Calculated properties

DFT (r2SCAN) predicts that Re4AsP3 [R3] has a magnetic moment of 0.00 μB per atom.